DFT results

According to DFT (PBE), the copper zinc telluride CuZnTe2 (Pmc2_1, no. 26) has a theoretical bandgap energy of 0.00 eV.
At the HSE06@PBE level, a two-dimensional structure of CdSeMoO6 (+1.5% biaxial strain in its plane) shows a theoretical bandgap energy of 4.99 eV.